monoclinic hafnium dioxide, four-coordinate oxygen site by r²SCAN -> 4th shortest O–Hf interatomic distance 2.24 Å, spring constant along the line from oxygen to the 4th closest hafnium atom 1.1 eV/Å², shortest O–O distance from this O site 2.52 Å, O–O stretching force constant for the nearest O neighbor 4.9 eV/Å², O–O distance to the 2nd nearest O neighbor 2.56 Å, O–O stretching force constant for the 2nd nearest O neighbor 4.4 eV/Å²